GGA-PBE gives CaF2-type PtGa$_2$ an electronic density of states near the Fermi level (within about 0.2 eV) of 0.440 states/eV per atom, an average electron speed at the Fermi level of 9.525 10⁵ m/s, a polycrystalline shear modulus in the Voigt-Reuss-Hill approximation of 18.81 GPa, an aggregate Young's modulus Y (VRH) of 53.33 GPa, a single-crystal elastic constant C11 of 124.9 GPa and a single-crystal elastic constant C12 of 99.79 GPa.
GGA-PBE predicts that ScAlTe$_2$H$_2$ (Pmm2, orthorhombic) has an electronic density of states near the Fermi level (within about 0.2 eV) of 0.206 states/eV per atom.
GGA-PBEsol predicts that AgLiTa$_2$S$_6$ (Cmmm, orthorhombic) has an electronic density of states near the Fermi level (within about 0.2 eV) of 0.205 states/eV per atom.
GGA-PBE gives Y4Pd4AlBi (P4/m) (-1.5% uniaxial strain along [100]) an electronic density of states near the Fermi level (within about 0.2 eV) of 0.574 states/eV per atom and a uniaxial stress (tension positive) of -1.220 GPa.
LAK gives Nb$_3$AlC$_2$N$_2$ (Cm, monoclinic) an electronic density of states near the Fermi level (within about 0.2 eV) of 0.334 states/eV per atom.
revTPSS predicts that MoSb (P6$_3$/mmc, hexagonal) has an electronic density of states near the Fermi level (within about 0.2 eV) of 0.633 states/eV per atom.
GGA-PBE predicts that MnFePd$_3$Ni$_3$ (P4mm, tetragonal) has an electronic density of states near the Fermi level (within about 0.2 eV) of 0.693 states/eV per atom, a spin polarization near E$_F$ of -47.09 % and a maximum site-projected spin moment of 3.475 Bohr magnetons.
GGA-PBE gives Al$_2$PBi (R3m, rhombohedral) (remark: doubtful) an electronic density of states near the Fermi level (within about 0.2 eV) of 0.045 states/eV per atom.
GGA-PBE predicts that C15 CaNi$_2$ has an electronic density of states near the Fermi level (within about 0.2 eV) of 0.878 states/eV per atom.
LDA gives ZrTi$_3$NbN$_5$ (I4mm, tetragonal) an electronic density of states near the Fermi level (within about 0.2 eV) of 0.385 states/eV per atom.
GGA-PBEsol predicts that ZrTi$_3$Si$_4$ (Pm, monoclinic) has an electronic density of states near the Fermi level (within about 0.2 eV) of 0.311 states/eV per atom.
PW91 predicts that V$_6$GaSn (Pm$\bar{3}$, cubic) (FM state) has an electronic density of states near the Fermi level (within about 0.2 eV) of 1.537 states/eV per atom, a spin polarization near E$_F$ of -22.92 % and a maximum site-projected spin moment of 0.219 Bohr magnetons.
GGA-PBEsol gives RbLaTiNbO6 (F-43m) an electronic density of states near the Fermi level (within about 0.2 eV) of 0.215 states/eV per atom.
rSCAN predicts that TaNb$_3$N$_4$ (P$\bar{6}$m2, hexagonal) has an electronic density of states near the Fermi level (within about 0.2 eV) of 0.173 states/eV per atom.
r²SCAN gives RuTiAl$_2$ (Fm$\bar{3}$m, cubic) an electronic density of states near the Fermi level (within about 0.2 eV) of 0.934 states/eV per atom, an average electron speed at the Fermi level of 2.675 10⁵ m/s, a spin polarization near E$_F$ of 74.94 % and a maximum site-projected spin moment of 0.469 Bohr magnetons.
r²SCAN gives KLaZrNbO$_6$ (F$\bar{4}$3m, cubic) an electronic density of states near the Fermi level (within about 0.2 eV) of 0.249 states/eV per atom.